SiS2 [Pa-3] | HSE06+D3(BJ) (remark: doubtful: it includes the strain energy of another functional's geometry) | E − E(P6322) 90.80 meV per atom